We ran r2SCAN meta-GGA on Sc6CoRh5 (space group Cmmm) and found that its elastic shear modulus is 64.5 GPa, its modulus of elasticity is 168 GPa, its Poisson ratio is 0.30, its density ρ is 7.11 g/cm³, its modulus of hydrostatic compression is 141 GPa and its universal anisotropy is 0.05. When NaZr2F8 (space group C2/m, #12) is calculated with r2SCAN meta-GGA, the Zr 4d orbital occupancy per atom is 1.7, the band center ε_4d − EF of occupied Zr states is -7.17 eV, the F 2p orbital occupancy per atom is 5.6 and the band center ε_2p − EF of occupied F states is -8.05 eV. When LaMgZnAl (space group F-43m, #216) is calculated with r2SCAN meta-GGA, the formation energy is -0.29 eV/atom. When Ge2SiAs3 (space group C2/m, #12) is calculated with r²SCAN+rVV10, the elastic modulus c11 is 40.1 GPa, the elastic modulus c12 is 28.2 GPa, the elastic modulus c13 is 18.1 GPa, the elastic modulus c22 is 141 GPa, the elastic modulus c23 is 12.8 GPa and the elastic modulus c33 is 98.0 GPa.